First-principles data

With r2SCAN+rVV10, we obtain for a free-standing (201) slab of antipolar orthorhombic (Pbca) Hf0.5Zr0.5O2 with 8 cation layers (indices defined for lattice constants 10.0, 5.2, 5.1 Å, hafnium and zirconium occupying alternate planes, double-sided adsorption with 6 H2O per side in a 75 Å² cell) (remark: the same calculation in HSE06 missed its lab check; some molecules are loosely bound and turn easily; sensitive to the arrangement of H; the k-mesh can miss a band edge) a bulk-based ionization potential (IP) of the surface with higher E_vac of 7.00 eV and an ionisation potential from the bulk valence band maximum at the lower-vacuum-level face of 6.77 eV.

Calculations on a free-standing (011) film of 8 cation layers cut from non-polar orthorhombic (Pbcn) ZrO2 (indexed on a 5.0 × 5.6 × 5.2 Å cell, bare) with one-shot HSE06 on r2SCAN+rVV10 orbitals and geometries (remark: this method missed its lab check; the Pbcn crystal isn't quite a minimum; it may have no barrier to the lower form; only metastable; the k-mesh can miss a band edge) yield a mean bulk-based ionization potential (IP) of the top and bottom surfaces of 7.13 eV.